Calculated properties

CH3CH2OH adsorbed on the Mo(110) surface by optB88-vdW//rev-vdW-DF2 (remark: the same calculation in rev-vdW-DF2 missed its lab check on binding energies) => harmonic free energy of adsorption at 10 Pa (200 °C) 0.28 eV, harmonic free energy of adsorption at 10 Pa (300 °C) 0.53 eV, harmonic free energy of adsorption at 10 Pa (400 °C) 0.77 eV